Simulation summary

We ran HSE on V_O with added H near the a-SiO<sub>2</sub>/a-InGaZnO<sub>4</sub> interface (1.6 Å into the amorphous SiO2 from interface 1) (remark: one site in one model; a nearby site is lower; a lower state of another sort isn't counted; the passivant doesn't stay bonded at the defect; not checked against measurements) and found that its binding energy E<sub>b</sub> referenced to an isolated H atom, positive for a bound state, with the defect charge unchanged at +1 is 4.30 eV.